{"compound": "Ru₂Co₃", "system": "thin film exposing the (100) face, ≈11-Å-thick layer, film plane {211} in the underlying cubic frame, outermost Ru exchanged for Fe", "method": "PBEsol", "remark": "doubtful", "average nearest-neighbor distance [Å]": 2.425, "thickness t measured between outermost atomic centres [Å]": 9.717, "nearest-neighbour separation between a substitutional atom and the host film [Å]": 2.335}
{"compound": "La4ZrTi3Si4", "space_group": "I-42m", "method": "r2SCAN", "calculated band-gap energy [eV]": 0.00}
{"compound": "InGa5P6", "space_group": "Pmm2", "system": "Al substituting for Ga (site 1 of 3), 10% Al", "method": "PBEsol", "calculated widest gap in the density of states around EF [eV]": 1.336, "calculated energy gap between occupied and unoccupied states [eV]": 1.336}
{"compound": "WNi7", "space_group": "P-6m2", "system": "Co substituting for Ni (site 3 of 3), 1 in 21", "method": "r2SCAN", "lattice constant a [Å]": 5.014, "unit-cell parameter c [Å]": 4.052, "mean dopant-site bond length (CN = 12) [Å]": 2.492, "change in average atomic volume [%]": -0.144}
{"compound": "hexagonal RhAl₂", "space_group": "P6̄2m", "system": "(101̄0) surface, 12.3 Å slab", "method": "r2SCAN", "average DOS within approximately ±0.2 eV of the Fermi level [states/eV per atom]": 0.408}
{"compound": "Zr2FePtSbAs", "space_group": "Cc", "method": "HSE06", "formation energy [eV/atom]": -0.77}
{"compound": "cubic ScFe₄Ga", "space_group": "F4̄3m", "system": "scandium-site niobium (Nb(Sc)), site fraction 1/4", "method": "r2SCAN", "substitution energy [eV]": 0.33}
{"compound": "orthorhombic magnesium orthogermanate", "space_group": "Imma", "system": "germanium-site titanium (Ti(Ge)), site fraction 1/4", "method": "GW (G0W0 from r²SCAN)", "calculated widest gap in the density of states around EF [eV]": 5.597, "calculated energy gap between occupied and unoccupied states [eV]": 5.597, "measured": "Mg2GeO4 (spinel, Fd-3m): optical gap = 5.1 eV (film, spectroscopic ellipsometry)"}
{"compound": "trigonal Hf₂ZrNb₂S₁₀", "space_group": "P3m1", "method": "r²SCAN+D3(BJ)", "average DOS within approximately ±0.4 eV of the Fermi level [states/eV per atom]": 0.305}
{"compound": "monoclinic Hf₄VS₈Se₂", "space_group": "Cm", "system": "2D form, number of layers: 2", "method": "r²SCAN+D3(BJ)", "remark": "doubtful: the reference from which the result counts may be unsound", "electron affinity [eV]": 6.02}
{"compound": "Y3Au2Zn", "system": "(110) film, about 13 Å thick, with Li for the outermost Au", "method": "HSE06", "average DOS within approximately ±0.2 eV of the Fermi level [states/eV per atom]": 0.672}
{"compound": "tetragonal Sr₂CoO₂Br₂", "space_group": "I4/mmm", "system": "oxygen-site nitrogen (N(O)), site fraction 1/10", "method": "rVV10", "average DOS within approximately ±0.4 eV of the Fermi level [states/eV per atom]": 0.320, "spin polarization ratio near the Fermi energy [%]": -66.55, "net μ_spin per cell [μ_B]": 12.13, "maximum atom-resolved spin moment [μ_B]": 2.044}